With r2SCAN on r2SCAN+rVV10 geometries, we obtain for the adsorbed product of the step O-SiCl3* + H2O → O-SiCl2(OH)* + HCl (earlier: SiCl4 binds at O-H and loses Cl as HCl) on non-crystalline SiO2 carrying 4.1 OH per nm² of surface (coverage 0.69 × 10¹⁴ cm⁻²) (remark: one small patch, and a learned potential made the glass; the surface is metastable, as it has a lower form; the product may have lower forms) a ΔE_vac relative to the adsorbate-free surface of 0.33 eV.